Calculated properties

r2SCAN+rVV10 gives plutonium(IV) chloride (I41/amd, #141) a net spin moment of 0.80 μB per atom.

r2SCAN meta-GGA predicts that stannite-type Cu2ZnSiTe4 has a net spin moment of 0.00 μB per atom.

HSE06 hybrid DFT predicts that BeGaBO4 (I-4, #82) has a theoretical direct band gap of 6.74 eV, a ρ_calc of 4.17 g cm⁻³ and a decomposition energy (negative if stable) of 7 meV/atom.

r2SCAN+rVV10 predicts that Hf2N2Se (Immm, #71) has a static dielectric constant of 25.0.